formula & system & functional & remark & Zn 4s character of the added electron's orbital in the geometry-optimised anion [%] & C 2p character of the added electron's orbital in the geometry-optimised anion [%] & C 2s character of the added electron's orbital in the geometry-optimised anion [%] & portion of the geometry-optimised anion's extra-electron orbital falling outside the shells occupied in the free atoms [%] & r.m.s. radius of the attached electron's orbital in the geometry-optimised anion [Å] \\
\hline
gaseous ZnEtF & name: ethylfluorozinc & ωB97M-V//ωB97X-D3(BJ) & the ion is at best metastable & 44 & 13 & 5 & 31 & 2.4 \\